| Compound | Symmetry | System | Method | Remark | ¹⁷O A$_{iso}$ [MHz] | ¹⁷O dipolar hyperfine coupling T (A∥ = a$_{iso}$ + 2T) [MHz] | Nuclear quadrupole coupling constant of ¹⁷O [MHz] | Quadrupolar asymmetry parameter η$_{Q}$ | Site spin magnetisation (Voronoi-cell integration) [electrons] | net s-electron spin within the atom's projector augmented-wave sphere [electrons] |
|---|---|---|---|---|---|---|---|---|---|---|
| HfO2 | Pca21 | Mg on Hf's site next to Ti on Hf's site, charge -1, spin 1/2, about C1 symmetry, nucleus: O with 1 Mg at 2.08 Å and 2 Hf at 2.24 to 2.25 Å, with the most spin | DFT-HSE06 | this charge is never the stable one; the electron may be partly the host's own | -47.9 | -126 | -14.4 | 0.08 | 0.846 | 0.012 |